Simulation summary

Formula	Symmetry	Case	Method	Surface energy [J/m²]
Ga2Ir	Fm-3m	(331)-oriented surface	r2SCAN	1.19
RuH	Fm-3m	(100) surface	r2SCAN+rVV10	2.22
LaPt2Si2	P4/nmm	(102) surface	r2SCAN	1.38
PdLaSi3	I4mm	(110)-oriented surface	r2SCAN	1.12